Calculated properties

crystal & space group & method & remark & E$_{f}$ [eV/atom] \\
\hline
CuSiAsS & R3m & DFT (LDA) & doubtful: it includes the strain energy of another functional's geometry & -0.3 \\
InAg$_{6}$Ni$_{3}$Sb & Cm & BEEF-vdW & doubtful: it includes the strain energy of another functional's geometry & 0.2 \\